Calculated properties

V2W3C2N3 (Pm, no. 6) by DFT-r2SCAN → density of states within about 0.2 eV of the Fermi level 0.182 states/eV per atom
K2TaBiS6 (P4/mmm, no. 123) by DFT-PBE → density of states within about 0.2 eV of the Fermi level 0.508 states/eV per atom
MoReSe4, two-dimensional (2D) nanosheet by DFT-r2SCAN → density of states within about 0.2 eV of the Fermi level 0.464 states/eV per atom
Pb3SiC2 (P3m1, no. 156), under 0.5 GPa by DFT (LDA) → density of states within about 0.2 eV of the Fermi level 0.282 states/eV per atom